First-principles data

Calculations on TlPbCeBr₆ [#163] with r²SCAN+U yield a 6s orbital population per Tl atom (occupied states) of 2.0, an occupied Tl 6s band centre relative to the VBM of -4.13 eV, a 6p orbital population per Tl atom (occupied states) of 0.7, a 6s orbital population per Pb atom (occupied states) of 2.0, an occupied Pb 6s band centre relative to the VBM of -7.08 eV and a 6p orbital population per Pb atom (occupied states) of 1.3.
With r2SCAN meta-GGA, we obtain for PtRhSnO6 [P42nm] a m_h (∥ ab) of 6.1 m₀ and a m_h* along c of 8.3 m₀.
With r2SCAN meta-GGA, we obtain for Hf₂FeGa [#123] an Im ε_inter at ħω = 0.5 eV of 44, an Im ε_inter at ħω = 0.75 eV of 36, an Im ε_inter at ħω = 1 eV of 31, an Im ε_inter at ħω = 1.25 eV of 26, an Im ε_inter at ħω = 1.5 eV of 21 and an Im ε_inter at ħω = 2 eV of 22.
Calculations on Au4In3Sn3 [P3m1] with r2SCAN meta-GGA yield an abs. cross section per particle volume (small sphere in water, 400–700 nm) of 10 μm²/μm³ and an abs. cross section per particle volume (small sphere in water, 700–1350 nm) of 2.5 μm²/μm³.
With r²SCAN+rVV10 shifted to the HSE06 gap, we obtain for C₁₆H₁₂N₂O [#1] a real part of the refractive index at 589 nm with the electric field 56° off the a axis of 1.71, an index of refraction at 25° to the b-axis for a wavelength of 589 nm of 1.77 and a refractive index at 589 nm at 26° to the c axis of 2.00.
Calculations on Ta₂Co₃ [#43] with r2SCAN meta-GGA yield a real dielectric function ε_1(633 nm) of -0.54 and an imaginary part of the dielectric constant at a wavelength of 633 nm of 35.
With r²SCAN+rVV10, we obtain for C₆H₃OP [#62] a ∂E_g/∂p of -123 meV/GPa, a computed derivative of the band gap with respect to ln V of 1.32 eV, a computed direct-gap volume deformation potential a_V of 1.32 eV and a K of 10.8 GPa.
With r²SCAN+rVV10, we obtain for KGaHfCl₆ [#163] a Ga quadrupolar coupling constant C_Q (absolute value) of 4.18 MHz, a frequency of the uppermost Ga NQR line of 2.09 MHz, an EFG V_zz (Hf) of 0.65 ×10²¹ V/m², a Hf-site field-gradient asymmetry parameter of 0.00, a Hf quadrupolar coupling constant C_Q (absolute value) of 53.3 MHz and a frequency of the uppermost Hf NQR line of 11.4 MHz.